gaseous As(tBu)Cl2, name: (tert-butyl)dichloroarsine by G0W0@ωB97X-D3(BJ)//ωB97X-D3(BJ) → binding energy of the occupied level numbered 13 from the HOMO, degenerate sets counted once 17.9 eV, binding energy of the occupied level numbered 14 from the HOMO, degenerate sets counted once 20.0 eV
fluorinated α-Al2O3(0001) with 15.3 F/nm², ligand transfer F* + Al(C2H5)3 → C2H5* + AlF(C2H5)2, which hands C2H5 to a top Al atom (originally bonded to 3 O and 3 F), 1.37 nm^2 surface supercell by ωB97M-V//r2SCAN+rVV10 (remark: not checked against measurements) → ΔE_ads before reaction (negative if bound) -0.62 eV, energy change of reaction at infinite separation of reactants and products, using the lowest-energy form of the surface found 0.95 eV
orthorhombic nickel monosilicide (NiSi) [Pnma], MnP structure with b < a < c, strained uniaxially along the (001) normal, no lateral cell relaxation by DFT-r2SCAN (remark: the structure may change to another form before the highest stress; not well converged with the k-mesh, so an early peak may not be real; past the first instability in r2SCAN) → true tensile stress σ at ε = 20.2% 22.1 GPa, true tensile stress σ at ε = 21% 22.4 GPa, true tensile stress σ at ε = 21.8% 22.2 GPa, true tensile stress σ at ε = 22.5% 22.8 GPa, true tensile stress σ at ε = 24% 23.8 GPa, true tensile stress σ at ε = 27% 26.8 GPa
bare Ir(111), ordered monolayer of the phosphonic acid C18H39O3P (R-PO(OH)2 → RPO3* + H2, R = octadecyl), 5.24 molecules per nm², 1 per cell by rev-vdW-DF2 (remark: this kind of calculation missed its lab check) → SAM thickness (uncoated surface's top atom to molecules' top atom, H atoms excluded) 24.8 Å
gaseous ScEt2(OH), name: diethyl(hydroxo)scandium by binary-encounter-Bethe (BEB) theory on G0W0 levels//ωB97X-D3(BJ) (remark: not checked against measurements) → electron-impact total ionization cross section (TICS) at 70 eV 19.1 Å², electron-impact total ionization cross section (TICS) at 100 eV 18.5 Å², electron-impact total ionization cross section (TICS) at 200 eV 14.7 Å², electron-impact total ionization cross section (TICS) at 500 eV 8.60 Å², electron-impact total ionization cross section (TICS) at 1000 eV 5.21 Å²
pristine Mo(110), C atom (bonded to O and Cr, and to 3 Mo of the surface; one of 3 alike) of intact adsorbed Cr(CO)6, areal coverage of 0.89 per square nanometer by r2SCAN ΔSCF on r2SCAN+rVV10 geometries (remark: not checked against measurements) → C 1s BE shift (adsorbate-free surface WF added, ref. C bound to O and Cr in Cr(CO)6 gas) -4.37 eV, initial-state part of the C 1s shift (relative to C bonded to O and Cr in gaseous Cr(CO)6, after adding the adsorbate-free surface's work function) -0.75 eV, final-state (screening) part of the C 1s shift (relative to C bonded to O and Cr in gaseous Cr(CO)6, after adding the adsorbate-free surface's work function) -3.62 eV
parallel-aligned BN homobilayer undergoing in-plane interlayer translation from Ab Bc to Ab Ca registry, out-of-plane pressure of 4 GPa, stacking labeled bottom to top, anions in uppercase by optB86b-vdW (remark: not checked against measurements) → τ_max for interlayer sliding 581 MPa
removal of a neutral CF3 fragment from Co(CF3)(CO)3⁺ in vacuum to leave Co(CO)3⁺ by ωB97M-V//ωB97X-D3(BJ) (remark: not checked against measurements) → dissociation energy at 0 K 1.31 eV
interfacial N dangling bond backed by two Si and one Ga, with F added, in Si3N4 on the polar faces of Al0.25Ga0.75N, 1.3 Å into a-Si3N4 from interface 1, where Si3N4 meets the metal-polar (0001) face of Al0.25Ga0.75N by TASK (remark: one site in one model; one charge is only metastable; a lower structure may be missing; the passivant also bonds to other atoms; the passivant doesn't stay bonded at the defect; the defect moves or rebonds away from this site; the same calculation in HSE06 missed its lab check) → E(0/-1) − EV, with EV of Al0.25Ga0.75N -0.60 eV
α-cristobalite SiO2(101) with a surface chlorine density of 4.9 nm⁻², etch step (*O)3SiCl + Cl2(g) → (*O)2SiCl2 + *OCl (Cl2 breaking the Si-O back bond), supercell cross-section 1.63 nm² by r2SCAN+rVV10 (remark: so low a frequency is only rough) → lower limit on the imaginary-mode frequency νi at the saddle point 156 cm^-1
reaction Ti(N(CH3)2)2Cl2* → Ti(N(CH3)2)Cl2* + N(CH3)2* on Si-terminated C54-TiSi2(111) precovered with 3.7 N(CH3)2 per nm², cell cross-section 1.36 nm^2 by harmonic transition-state theory on rev-vdW-DF2 (remark: this method missed its lab check on clean surfaces' barriers; the barrier may be too high, as the path starts above the reactants' lowest state; the layer rearranges into a higher form than its reference, and a lower one may exist; may be too fast, as any rise to the separated fragments isn't counted) → log10 kf(200 °C) in s⁻¹ -17.6, log10 kf(300 °C) in s⁻¹ -12.9, log10 kf(400 °C) in s⁻¹ -9.6, base-10 logarithm of the reaction probability per incident gas molecule at 300 °C, if not blocked by the layer -26.6
single interstitial Be atom in a-WSi2, largest-void insertion with ionic relaxation, mean of the per-site values by RPBE on r2SCAN geometries (remark: the same calculation in r2SCAN missed its lab check; a learned potential made the glass; the glass settled further at some sites; single hops understate the barrier to diffusion) → smallest single-jump activation barrier 0.66 eV, E_sol at the TS of the minimum-barrier hop (vs. bulk Be) 0.59 eV
amorphous In-Ga-Zn oxide (In:Ga:Zn = 1:1:4), In atom (neighbours O at 2.04, 2.06, 2.08 and 2.08 Å; nearest metal Zn at 3.10 Å; 4.53 Å from the defect) at an O vacancy holding one H (charge 0; as H on metal; the missing O was bonded to 1 Ga and 2 Zn; nearest metals Ga at 1.9 Å, Zn at 2.0 Å, Zn at 2.3 Å, In at 2.8 Å and Zn at 3.5 Å) by DFT-r2SCAN (remark: not checked against measurements; a learned potential made the glass; it may ionize in a larger cell; this method's Ga and In couplings were 30 to 70% too small in two measured radicals; the isotropic part lacks core polarization; this form is never the stable one in HSE06) → a_iso(¹¹⁵In) 60.7 MHz, smallest-magnitude principal value of the ¹¹⁵In hyperfine tensor 58.9 MHz, second-strongest principal hyperfine coupling to the indium-115 nucleus 61.4 MHz, strongest principal hyperfine coupling to the indium-115 nucleus 61.8 MHz
gas-phase dissociative electron attachment e⁻ + MnCp(CO)(SMe2) → Mn(CO)(SMe2) + Cp⁻ by B2GP-PLYP-D3(BJ)//ωB97X-D3(BJ) (remark: not checked against measurements; spin-contaminated) → thermochemical threshold at 0 K 2.19 eV
bare rutile GeO2(110), ordered monolayer of the sulfonic acid C8H18O3S (R-SO3H → RSO3* + H*, R = octyl, H* on a surface anion), 4.2 molecules per nm², 3 per cell by BEEF-vdW on rev-vdW-DF2 geometries (remark: this kind of calculation missed its lab check; sensitive to the slab's thickness; such changes were mostly too negative; not every molecule is bonded to the surface) → work function shift ΔΦ on coating (vacuum-level step, excluding band bending) -1.63 eV
zinc-blende GaP [F-43m], Ge migration by the interstitial mechanism, path: the lowest for long-range travel, charge +2 by DFT-r2SCAN (remark: a rival form or path lies close; not checked against measurements) → lowest principal component of the activation elastic dipole tensor, transition state minus the orientation average of the ground state (positive if the crystal expands) -3.8 eV, second-largest eigenvalue of the migration dipole tensor P_sad − ⟨Pgs⟩, ground state averaged over its orientations, positive sign for dilation -1.0 eV, max. principal value of the migration dipole tensor, transition state minus orientational average of the ground state (> 0 for expansion) 10.9 eV
V_O near the interface of amorphous HfO2 deposited on monolayer WSe2, 6.3 Å from interface 1 in a-HfO2, coordinated by 3 Hf by HISS (remark: one site in one model; one charge is only metastable; the same calculation in HSE06 missed its lab check) → E(+1/0) − Ev, 1L-WSe2 2.21 eV
reaction AlCl3* → AlCl2* + Cl* on Al-terminated θ-CuAl2(001) precovered with 3.8 (Cp) per nm², cell cross-section 1.83 nm^2 by optB88-vdW//rev-vdW-DF2 (remark: the same calculation in rev-vdW-DF2 missed its lab check on clean surfaces' barriers; the surface itself rearranges; the layer rearranges into a higher form than its reference, and a lower one may exist; the search may have missed a lower arrangement of the layer; only an estimate, as no saddle converged) → reaction barrier measured from the adsorbed reactant 1.48 eV
gallium nitride (GaN), complex formed by Li on the Ga site and a Be interstitial defect, charge +1, spin 1/2, about Cs symmetry, nucleus: N with 4 Ga at 1.94 to 1.95 Å, 2.97 Å from the atom with the most spin, mean of 2 alike by DFT-HSE06 → smallest-magnitude principal value of the ¹⁴N hyperfine tensor 0.60 MHz, ¹⁴N A-tensor eigenvalue of intermediate magnitude 0.61 MHz, principal ¹⁴N hyperfine coupling constant of largest magnitude 8.93 MHz, core contribution to A_iso(¹⁴N) -2.70 MHz
HfO2(-111) (monoclinic, fluorinated, F coverage 18.3 nm⁻²), C atom (bonded to 3 H and C) of intact adsorbed AlMe2(OiPr), areal coverage of 0.76 per square nanometer by r2SCAN+rVV10 (remark: the surface is metastable, as it has a lower form; a bond of the surface opens) → interatomic distance between bonded C and H atoms 1.09 Å, interatomic distance between bonded C atoms 1.51 Å, height relative to the topmost heavy atom of the surface before adsorption 3.9 Å
H2 on Al/Ni-terminated NiAl(110) with 7.5 preadsorbed I atoms/nm², cell cross-section 0.94 nm^2 by rev-vdW-DF2 (remark: this method missed its lab check on clean surfaces) → chemisorption or physisorption energy (negative if bound) -0.06 eV, E_ads − E_ads(clean surface), positive if weaker -0.01 eV
amorphous ZrO2 on amorphous Al2O3, O atom (bonded to 1 Al at 1.75 Å and 1 Zr at 1.94 Å with an angle of 177°; 1.5 Å from the defect's centre; 0.4 Å into the amorphous Al2O3 from the interface) at an O vacancy (charge +2; 0.5 Å into the amorphous Al2O3 from the interface) in a stack by r2SCAN ΔSCF on HSE06 geometries (remark: atoms' shifts narrowly missed their lab check; one small model of the interface; includes a wider rearrangement of the stack; includes this model's interface dipole; not converged with the cell's size) → O 1s binding energy shift relative to the average inside the defect-free amorphous ZrO2 0.55 eV
amorphous oxide with a metal composition of In:Ga:Zn = 1:4:1, O atom (bonded to 2 Ga and 1 Zn; 2.76 Å from the defect) at an O vacancy with one H 3.1 Å away (charge -1; as H on metal; the missing O was bonded to 3 Ga; the metals nearest to the vacant site are Ga at 1.6 Å, Ga at 2.3 Å, Ga at 2.6 Å, Ga at 3.0 Å and Zn at 3.2 Å) by DFT-r2SCAN (remark: not checked against measurements; a learned potential made the glass; it may ionize in a larger cell; metals trap two of the electrons, and in HSE06 such forms are almost never as stable as charge +1; includes a lasting rearrangement of the glass; without the cell's charged background, about 0.2 eV higher per unit of positive charge; with the core hole its sign may differ) → O 1s binding energy shift without final-state effects, relative to the O average in the defect-free film 0.07 eV, defect-induced initial-state shift in the O 1s binding energy of the same atom 0.25 eV
product complex of the gas-phase oxygen transfer Ir(hfac)(CO)2 + N2O → IrO(hfac)(CO)2 + N2, singlet; hfac: hexafluoroacetylacetonate by PW6B95-D3(BJ)//ωB97X-D3(BJ) (remark: not checked against measurements; spin-contaminated) → H − H(separated reactants) at 298 K 106.0 kJ/mol
interstitial H in amorphous In-Si-Zn oxide (In:Si:Zn = 3:1:2), charge 0, with H bonded to Zn at 1.67 Å, In at 2.31 Å, and 2.50 Å from the nearest O by DFT-r2SCAN (remark: a learned potential made the glass) → Bader charge of the hydrogen atom -0.15 e
gas-phase reaction Pt(PF3)3 → Pt(PF3)2 + PF3 by a collision-limit estimate on ωB97M-V//PBE0-D3(BJ) (remark: not checked against measurements) → maximum possible log10 k∞ at 200 °C, k∞ in s⁻¹ 4.7, maximum possible log10 k∞ at 300 °C, k∞ in s⁻¹ 7.2, maximum possible log10 k∞ at 400 °C, k∞ in s⁻¹ 9.0
amorphous Si3N4 with 4.3 F and 4.3 NH per nm², etch step (*N)3SiF + CH3F(g) → (*N)2SiF2 + *N(CH3) (CH3F breaking the Si-N back bond), at the Si that starts bonded to F at 1.58, N at 1.73, N at 1.77 and N at 1.80 Å, whose 1.80 Å bond breaks, 1.16 nm² cell by RPBE//r2SCAN+rVV10 (remark: r2SCAN+rVV10 missed its lab check on barriers; a lower path may exist; a structure isn't fully relaxed; its edge-sharing tetrahedra may be unusually reactive; one patch of a glass that a learned potential made; one site of one small amorphous model; the surface is metastable, as it has a lower form) → activation energy from the adsorbed state 2.44 eV, energy of the transition state with respect to the infinitely separated reactants 2.42 eV, activation energy of the reverse reaction 2.63 eV, Ea,overall (largest value of later-state energy minus earlier-state energy) 2.44 eV
pristine AlN(10-10), ordered monolayer of the thiol C11H24S (R-SH → RS* + H*, R = undecyl, H* on a surface anion) by BEEF-vdW on rev-vdW-DF2 geometries (remark: this kind of calculation missed its lab check) → optimal packing density among 2.59, 3.24 and 4.32 (lowest energy per molecule) 3.24 molecules/nm²
amorphous oxide with a metal composition of In:Ga:Zn = 3:1:2, O atom (neighbours In at 2.06 Å (which has 6 O), Zn at 2.12 Å (5 O), Zn at 2.17 Å (5 O), In at 2.19 Å (4 O); H at 2.17 Å; 2.17 Å from the defect) at an O vacancy with one H 2.3 Å away (charge -1; as H on metal; the missing O was bonded to 3 In and 1 Ga; the metals nearest to the vacant site are Ga at 1.8 Å, In at 2.1 Å, In at 2.3 Å, In at 2.7 Å and Zn at 3.0 Å) by r2SCAN ΔSCF (remark: not checked against measurements; a learned potential made the glass; the structure isn't a minimum in HSE06; it may ionize in a larger cell; metals trap two of the electrons, and in HSE06 such forms are almost never as stable as charge +1; without the cell's charged background, about 0.2 eV higher per unit of positive charge) → O 1s chemical shift in binding energy, referenced to the average of all O sites in the defect-free film -0.96 eV
triclinic ordered GeSe0.75S0.25 [P-1], Mg on the Ge site, ordered alloy phase, 2i site with 1 S and 2 Se in the first coordination shell, ⟨d⟩ = 2.53 Å, atoms exchanged with pure-element reservoirs by r2SCAN+rVV10 with HSE06 band edges (remark: not checked against measurements) → formation energy for EF in the middle of the band gap -1.82 eV, favored charge state for the Fermi level at the gap center 0.00 e
a-TiSi2O6, reaction Si-O + H2O → Si-OH + H-O of one molecule with one Si-O bond, at a typical Si–O–Si linkage of 155°, breaking bond 1.61 Å, target Si bonded to 4 O, leaving O to 2 Si by r2SCAN on r2SCAN+rVV10 geometries (remark: not checked against measurements; a learned potential made the glass; other bonds change too; the search is unsure in glasses with a metal) → pre-reactive complex energy relative to the separated reactants (free molecule and empty glass) -0.39 eV
bimolecular gas-phase abstraction step CH3 + SiCl(CH3)3 → CH3Cl + Si(CH3)3 by r2SCAN-D4//ωB97X-D3(BJ) (remark: the same calculation in ωB97M-V missed its lab check on activation energies; the saddle lies below the separated products) → enthalpic barrier at 298 K from infinitely separated reactants along the doublet reaction path 145.9 kJ/mol